DFT results

Calculations on BaIn4Sb2 (C2/m, No. 12) with PET-MAD-S 1.6 (machine-learned potential) (remark: without LO-TO splitting) yield a highest zone-center phonon of 165 cm⁻¹.
With r2SCAN, we obtain for a neutral Sn-on-As antisite defect (Sn_As) in Ba2GaSnAs (P-1, No. 2) (30-atom simulation cell) (remark: doubtful: the moment doesn't fit the electron count, so bands are partly filled on this k-mesh) a net spin moment of the cell of 0.833 μB and a largest spin moment on one atom of 0.183 μB.
Calculations on a neutral Ni self-interstitial (Ni_i) in Ni2Cu4Al9 (P-3m1, No. 164) (45-atom simulation cell) with PBEsol yield a density of states within about 0.4 eV of the Fermi level of 0.234 states/eV per atom.
Calculations on a (110) slab of TaNbSi (film thickness ca. 9 Å, Miller indices {112} referred to the underlying tetragonal lattice) with HSE06 yield a density of states within about 0.2 eV of the Fermi level of 0.514 states/eV per atom.